Simulation summary

1. low-density a-SiO<sub>2</sub>, reaction Si-O + HCl → Si-Cl + H-O of one molecule with one Si-O bond, local geometry of one site selected for a low transition state: Si–O 1.62 Å, Si–O–Si 129°, 4 O nearest neighbours at the attacked Si, 2 Si at the leaving O: r2SCAN+rVV10 (remark: this method missed its lab check on reaction energies; the glass is a bond-switching model; the attacked bond doesn't fully break) reaction Gibbs energy at 25 °C and 1 bar partial pressure of each gas 1.03 eV, reaction Gibbs energy at 400 °C and 1 bar partial pressure of each gas 1.60 eV, reaction Gibbs energy at 900 °C and 1 bar partial pressure of each gas 2.33 eV